Calculated properties

wurtzite aluminum nitride (P6_3mc), Si_Al-V_N complex, charge +1, spin 1/2, about Cs symmetry, nucleus: Al with 4 N at 1.88 to 1.90 Å, 6.3 Å from the atom with the most spin, mean of 2 alike
functional: PBEsol on HSE06 geometries
²⁷Al nuclear quadrupole coupling constant (NQCC): 1.49 MHz
net spin within the atom's Voronoi cell: 0.006 electrons

alpha-alumina, C_Al-La_Al complex, charge +2, spin 1/2, about C1 symmetry, nucleus: Al with 5 O at 1.79 to 1.97 Å, 2.69 Å from the atom with the most spin
functional: HSE06
²⁷Al nuclear quadrupole coupling constant (NQCC): 6.84 MHz
quadrupole asymmetry parameter: 0.78
net spin within the atom's Voronoi cell: -0.004 electrons
l = 0 projected spin population in the atom's PAW sphere: -0.001 electrons
integrated p spin density inside the atomic PAW sphere: -0.002 electrons
integrated d spin density inside the atomic PAW sphere: -0.001 electrons